First-principles data

With LAK on r2SCAN geometries, we obtain for an O atom (bonded to 1 In and 2 Ga; 3.88 Å from the defect) at interstitial H (charge -1; as a hydroxyl; nearest metals In at 2.5 Å, Ga at 2.6 Å, Ga at 2.7 Å, In at 2.8 Å and Ga at 2.9 Å) in amorphous InGaZnO4 (remark: such values missed their lab check; a learned potential made the glass; metals trap two of the electrons, and in HSE06 such forms are almost never as stable as charge +1) an electric quadrupole coupling constant C_Q of the O-17 nucleus of 5.51 MHz.